First-principles data

InRbBr<sub>4</sub> in P2<sub>1</sub>/c, #14, (010) surface, t<sub>film</sub> = 10.8 Å / HSE06@PBE / computed band gap 3.49 eV
AlB<sub>2</sub>N<sub>3</sub> in I-4m2, #119 / r²SCAN / lattice constant a 2.713 Å / lattice constant c 11.89 Å / density 3.440 g/cm³ / mean distance to the nearest neighbour 1.649 Å / mean distance from N to its 2 nearest neighbours 1.615 Å
Ge<sub>5</sub>SiP<sub>6</sub> in Cm, #8, free-standing 2D crystal, 1L / MACE-MPA-0+D3(BJ) (machine-learned potential) / formation energy 0.09 eV/atom
w-BN, (11-20) surface, t<sub>film</sub> = 6.4 Å / GGA-PBE / surface energy 2.20 J/m2
Zn<sub>6</sub>S<sub>5</sub>Se in P3m1, #156, Br atom occupying a S lattice site (site 4 of 5), 1/15 substitution / GGA-PBEsol / substitution energy 1.90 eV
NbZrHfN<sub>3</sub> in Imm2, #44, (010) surface, t<sub>film</sub> = 4.5 Å / GGA-PBE / work function 2.74 eV
SnFe<sub>3</sub> in Fm-3m, #225, (110) surface, t<sub>film</sub> = 8.4 Å / GGA-PBEsol / surface energy 1.72 J/m2
Ti<sub>2</sub>LaKO<sub>6</sub> in P4/mmm, #123, N atom occupying an O lattice site (site 2 of 3), 16.7% N substitution / DFT-LDA / lattice constant a 3.862 Å / lattice constant c 7.861 Å / mean distance from the doped site to its 2 nearest neighbours 1.924 Å / change in volume per atom 2.012 %
CoPdNi in P3m1, (11-20) surface, 6.5 Å film / r²SCAN (remark: doubtful: it includes the strain energy of another functional's geometry) / surface energy 1.85 J/m2
wurtzite CdS, (11-20) surface, t<sub>film</sub> = 4.1 Å / r²SCAN / ionization energy 6.41 eV; vs measured: CdS (P63mc): ionisation energy = 7.21 eV
orthorhombic NiGe, (100) surface, t<sub>film</sub> = 10.6 Å / GGA-PBE / work function 4.63 eV
Cd3SSeTe in Imm2, orthorhombic / Stillinger-Weber (force field) / shear modulus (Hill average) 27.72 GPa / Young's modulus (Hill average) 70.27 GPa / Poisson's ratio (Hill average) 0.267 / longitudinal speed of sound in a polycrystal 3.961 km/s / transverse speed of sound in a polycrystal 2.232 km/s / elastic Debye temperature 241.6 K
SnGe3Te4 in Cm / PET-MAD-S 1.6 (machine-learned potential) / volume 29.2 Å³/atom
AuCuSnBi in P3m1 / SCAN / density of states within about 0.4 eV of the Fermi level 0.345 states/eV per atom
TaSi<sub>4</sub>C<sub>5</sub> in P3m1, #156, B atom occupying a C lattice site (site 5 of 5), 1/20 substitution / GGA-PBEsol / substitution energy 0.88 eV
Al<sub>2</sub>PAs in R-3m, #166 / MACE-MPA-0 (machine-learned potential) (remark: without LO-TO splitting) / highest zone-center phonon frequency 286 cm-1